rutile-type zirconia (P4<sub>2</sub>/mnm) by r2SCAN+rVV10 -> theoretical E<sub>g</sub> 4.1 eV; vs experiment: ZrO2 (phase not stated): band gap = 5.8 eV
Ca<sub>2</sub>PF (010) (Pmmn), thickness t = 4.2 Å by HSE12s -> theoretical E<sub>g</sub> 0.8 eV
BaMgAu2 (R-3m), (10-10) surface, 8.1 Å film by HSE06 hybrid DFT -> theoretical E<sub>g</sub> 0.0 eV
Pt<sub>2</sub>BaSb<sub>2</sub> (110) (C2/m), thickness t = 4.8 Å by HSE06 hybrid DFT -> theoretical E<sub>g</sub> 0.0 eV; vs experiment: bulk Pt2BaSb2 (monoclinic variant of CaBe2Ge2 type, C2/m): band gap = 0 eV (a metal, no gap)
Ba<sub>2</sub>Se<sub>3</sub> (110) (I4<sub>1</sub>md), thickness t = 12.8 Å by HSE06 hybrid DFT -> theoretical E<sub>g</sub> 2.0 eV
BaAuGa2 (Cmcm) by DFT (PBEsol) -> theoretical E<sub>g</sub> 0.0 eV
Al<sub>3</sub>CuAu<sub>2</sub>Hf<sub>3</sub> (P-62m) by HSE06 hybrid DFT -> theoretical E<sub>g</sub> 0.0 eV
RuCuBr<sub>6</sub> (C2/m) by HSE06+D3(BJ) -> theoretical E<sub>g</sub> 1.1 eV